Simulation summary

Na3GaI4 (I4/mmm) (-1.5% uniaxial strain along [110]) was studied in DFT-HSE06, where its theoretical smallest direct gap equals 2.675 eV, its energy relative to the unstrained cell equals 0.487 meV/atom and its uniaxial stress, positive in tension equals -0.247 GPa.

Mg2GeO4 (I-42d) (+3% biaxial strain in the (001) plane, other dimensions held) was studied in DFT-HSE06, where its theoretical smallest direct gap equals 4.834 eV, its energy relative to the unstrained cell equals 15.44 meV/atom and its mean in-plane stress, positive in tension equals 6.817 GPa. Experiment gives Mg2GeO4 (spinel, Fd-3m) an optical gap of 5.1 eV (film, spectroscopic ellipsometry).